r²SCAN predicts that the cobalt nickel silicide CoNi₄Si₁₀ (C2/m) (uniaxial strain ∥ [001]: -1%) has a longest Ni–neighbour distance in the first coordination sphere of 2.340 angstrom and a mean strain normal to the load axis of 0.205 %.
PBEsol gives the Ni-Au compound NiAu₂ (C2/m) (under 4 GPa pressure) a longest Ni–neighbour distance in the first coordination sphere of 2.812 angstrom and a relative change in volume ΔV/V0 of -2.031 %.
r²SCAN predicts that the nickel silver tin antimonide Ni₃AgSn₂Sb (Cm) (under 4 GPa pressure) has a longest Ni–neighbour distance in the first coordination sphere of 2.766 angstrom and a relative change in volume ΔV/V0 of -3.367 %.
r2SCAN+D3(BJ) gives C₈H₅NiS₅ (P2₁) (under 1.5 GPa pressure) a longest Ni–neighbour distance in the first coordination sphere of 2.125 angstrom and a relative change in volume ΔV/V0 of -8.609 %.
r²SCAN gives the Ni-Ag-In compound NiAg₈In₅ (Amm2) (-0.5% (001) biaxial strain) a longest Ni–neighbour distance in the first coordination sphere of 3.094 angstrom and an out-of-plane strain normal to (001) of 0.572 %.
PBEsol gives the Co-Ni compound Co₃Ni₇ (Amm2) a longest Ni–neighbour distance in the first coordination sphere of 2.470 angstrom.
r²SCAN gives the V-Ni compound VNi₅ (Cmmm) (uniaxial strain ∥ [001]: +1.5%) a longest Ni–neighbour distance in the first coordination sphere of 2.511 angstrom and a mean strain normal to the load axis of -0.540 %.
r²SCAN predicts that the Ni-Al compound NiAl₂ (C2/m) (+0.75% (100) biaxial strain) has a longest Ni–neighbour distance in the first coordination sphere of 2.911 angstrom and an out-of-plane strain normal to (100) of -0.415 %.